Simulation summary

clean (100) surface of TiN, surface Ti atom (bonded to 5 N, and to 2 C of the adsorbate; 0.1 Å below the adsorbate-free surface's top heavy atom) beside intact adsorbed benzaldehyde, surface coverage 0.86 nm⁻²
functional: PBEsol ΔSCF on r2SCAN+rVV10 geometries
remark: its lab check passed, but had no case like this
binding energy offset of the titanium 2p3/2 photoemission peak from the substrate's own peak: 0.14 eV

pristine (001) facet of C54-type TiSi$_{2}$, surface Ti atom (bonded to 7 Si, and to Cl and Al of the adsorbate; level with the adsorbate-free surface's top heavy atom) beside intact adsorbed AlCl3, surface coverage 0.64 nm⁻²
functional: RPBE ΔSCF on r2SCAN+rVV10 geometries
remark: its lab check passed, but had no case like this; the thin slab distorts; the surface is metastable, as it has a lower form; at best metastable, as a reacted form is lower; a bond of the surface opens
binding energy offset of the titanium 2p3/2 photoemission peak from the substrate's own peak: 0.58 eV